Simulation summary

## PbHgCu₂S₄ (I4̄2m)
optB86b-vdW results
volume: 22.4 Å³ per atom

## HgI₃ (C2)
DFT-PBEsol results
volume: 42.2 Å³ per atom

## L10 CuAu (P4/mmm), +2% uniaxial strain along [110]
DFT-r2SCAN results
density of states within about 0.2 eV of the Fermi level: 0.285 states/eV per atom
mean Fermi velocity: 10.60 10⁵ m/s
energy relative to the unstrained cell: 0.228 meV/atom
uniaxial stress, positive in tension: -0.748 GPa

## ordered BaHf₀.₅Zr₀.₅O₃ (Fm3̄m), -1% biaxial strain in the (001) plane
DFT-PBEsol results
energy relative to the unstrained cell: 3.812 meV/atom
mean in-plane stress, positive in tension: -4.024 GPa